Simulation summary

Ti6MoCo5 (Immm) / MACE-MPA-0 (machine-learned potential) / ΔHf -0.4 eV/atom
HfSbS4 (#12) / rVV10 / frequency of the lowest Γ-point optical mode (negative values denote imaginary frequencies) 43.39 cm-1
KBr3 (R-3m), (10-10) surface, 10.7 Å film / GGA-PBEsol / surface formation energy 0.1 J/m^2
NaCl-type gallium nitride, Ge_Ga, site fraction 1/27 / r2SCAN meta-GGA / unit-cell edge length a 4.227 Å / mean distance between the dopant and its 6 nearest neighbours 2.058 Å / volume change per atom 0.692 %
Cd4Zn3S7 (#44) / Stillinger-Weber (force field) / bulk elastic modulus 71 GPa
Sn3Br2I4 (P-3m1), Sb substituting for Sn (next to 3 Br and 3 I), 1 in 12 / rVV10 / unit-cell edge length a 4.519 Å / lattice parameter c 20.00 Å / mean distance between the dopant and its 6 nearest neighbours 3.077 Å / volume change per atom 0.323 %
ordered In0.25Al0.75P (#6), Zn_Al (site 2 of 3), site fraction 1/12 / WC (remark: doubtful: it includes the strain energy of another functional's geometry) / substitution energy E_sub 1.5 eV
monoclinic lanthanum tantalate (#14) / PBE0 / computed max. energy gap near EF 5.864 eV / computed gap between the highest occupied and lowest unoccupied levels 5.864 eV
Cs2TeCl4I2(101) surface (#139), slab thickness = 12.5 Å / r²SCAN+D3(BJ)-ATM / ionization energy 5.9 eV
YAlO3, (010) film, about 11 Å thick (on the ordered crystal's own axes), with Se for the outermost O / GGA-PBEsol / ionization energy 5.3 eV
La2Y3LuO9 (P3m1), neutral Li interstitial, 45-atom cell, from the pure elements / HSE06 hybrid DFT (remark: doubtful: it includes the strain energy of another functional's geometry) / E_form 2.1 eV
ordered KTa0.5Nb0.5O3 (#8), V_O^{0} (site 2 of 4), relative to the pure elements, supercell of 30 atoms / r2SCAN meta-GGA / E_form 6.3 eV